DFT results

We ran PBEsol on HSE06 geometries on Mg on Ga's site next to Mn on Ga's site in wurtzite GaN (P63mc) (charge 0, spin 3/2, about Cs symmetry, nucleus: Mg with 4 N at 2.02 to 2.12 Å, part of the defect, 3.18 Å from the atom with the most spin) and found that its ²⁵Mg NQCC is 7.11 MHz and its atomic spin population (Voronoi partitioning) is 0.005 electrons. When a substitutional In impurity at the Ga site next to a substitutional Mg impurity at the Ga site in β-gallium sesquioxide (C2/m, No. 12) (charge +1, spin 1, on the Ga site with 6 O at a mean 2.00 Å and the Ga site with 6 O at a mean 2.00 Å, about C1 symmetry, nucleus: Mg with 6 O at 1.96 to 2.15 Å, part of the defect, 2.15 Å from the atom with the most spin) is calculated with DD-PBE0 on HSE06 geometries, the ²⁵Mg NQCC is -10.0 MHz and the atomic spin population (Voronoi partitioning) is -0.007 electrons. We ran r2SCAN on HSE06 geometries on a substitutional B impurity at the Mg site next to a substitutional N impurity at the O site in rock-salt magnesium monoxide (charge -1, spin 1/2, about Cs symmetry, nucleus: Mg with 5 O at 2.02 to 2.15 Å, 1 N at 2.09 Å and 1 B at 2.38 Å, 2.38 Å from the atom with the most spin) (remark: this charge is never the stable one) and found that its ²⁵Mg NQCC is -7.57 MHz and its atomic spin population (Voronoi partitioning) is 0.009 electrons. We ran PBEsol on HSE06 geometries on a substitutional C impurity at the N site next to a substitutional Mg impurity at the Al site in wurtzite aluminium nitride (P63mc, No. 186) (charge -1, spin 1/2, about C3v symmetry, nucleus: Mg with 3 N at 2.01 to 2.02 Å and 1 C at 2.16 Å, part of the defect, 2.16 Å from the atom with the most spin) and found that its ²⁵Mg NQCC is 12.7 MHz and its atomic spin population (Voronoi partitioning) is 0.075 electrons. When a substitutional Mg impurity at the Si site next to a substitutional Ti impurity at the Si site in 4H-carborundum (4H polytype, charge 0, spin 1, on the quasi-cubic site of Si and the quasi-cubic site of Si, about C1 symmetry, nucleus: Mg with 4 C at 2.04 to 2.14 Å, part of the defect, 2.14 Å from the atom with the most spin) is calculated with PBEsol on HSE06 geometries (remark: the ground state is unsure), the ²⁵Mg NQCC is -9.89 MHz and the atomic spin population (Voronoi partitioning) is 0.083 electrons. We ran HSE on Mg on B's site next to N on B's site in h-BN (P63/mmc) (at the measured lattice, charge +2, spin 1/2, about C1 symmetry, nucleus: Mg with 4 N at 1.94 to 2.11 Å, part of the defect, 1.97 Å from the atom with the most spin) and found that its ²⁵Mg NQCC is -14.4 MHz, its EFG asymmetry parameter η is 0.54, its atomic spin population (Voronoi partitioning) is 0.000 electrons, its atomic s spin population ρs (PAW sphere) is -0.003 electrons and its d-projected spin magnetization within the atom's PAW sphere is 0.003 electrons. We ran HSE on a substitutional Mg impurity at the Hf site next to an O vacancy in ordered Hf0.5Zr0.5O2 (Pc, No. 7) (polar orthorhombic phase, Hf and Zr in alternate (001) planes, charge -1, spin 1/2, on the O site with 2 Hf and 1 Zr at a mean 2.11 Å, about C1 symmetry, nucleus: Mg with 5 O at 2.09 to 2.19 Å, part of the defect, 3.97 Å from the atom with the most spin) and found that its ²⁵Mg NQCC is -7.55 MHz, its EFG asymmetry parameter η is 0.80, its atomic spin population (Voronoi partitioning) is 0.112 electrons, its atomic s spin population ρs (PAW sphere) is 0.005 electrons, its site-projected net spin of p character (PAW sphere) is 0.004 electrons and its d-projected spin magnetization within the atom's PAW sphere is 0.001 electrons. We ran DD-PBE0 on HSE06 geometries on substitutional Mg next to substitutional S in diamond (carbon) (charge -1, spin 1/2, about Cs symmetry, nucleus: Mg with 9 C at 1.80 to 2.34 Å and 1 S at 2.12 Å, part of the defect, 2.12 Å from the atom with the most spin) (remark: this charge is never the stable one; probably depends on the cell's size) and found that its ²⁵Mg NQCC is 32.6 MHz and its atomic spin population (Voronoi partitioning) is 0.002 electrons.